Calculated properties

## C15 HfCo2 (Fd-3m)
MS2 results
spin moment of Hf: 0.08 μB
spin moment of Co: 0.96 μB

## C14 HfMn<sub>2</sub>
vdW-DF2 results
spin moment of Hf: 0.12 μB
spin moment of Mn: 1.25 μB

## C15 HfZn<sub>2</sub>
r²SCAN results
spin moment of Hf: 0.62 μB